First-principles data

N12 predicts that LaAgSSe in R-3m has a calculated E$_g$^dir of 1.794 eV.

LDA predicts that tetragonal SrLi$_2$GeS$_4$ in I$\bar{4}$2m, No. 121 (remark: doubtful: it includes the strain energy of another functional's geometry) has an enthalpy of formation of -1.38 eV atom⁻¹.